Calculated properties

formula, symmetry, method, V/N [Å³/atom]
TlCa2AcSe4, "P2/m, no. 10", r²SCAN+rVV10, 29.3